Formula, Space group, System, Theory, Remark, Result
CeRuSi3, I4mm, "(100) surface, 8.3 Å film", PBEsol, -, work function 4.2 eV
Pb2Lu, "I4/mmm, #139", -, r²SCAN+SOC, -, density of states within about 0.2 eV of the Fermi level 0.829 states/eV per atom; mean Fermi velocity 5.957 10⁵ m/s
ZnMn2C, "P6_3/mmc, #194", -, PET-OMat-S (machine-learned potential), -, energy of formation -0.1 eV per atom
CoFe5Mn2, "I4mm, #107", "(100) face, 9.8 Å thick film", r2SCAN, doubtful, work function 4.4 eV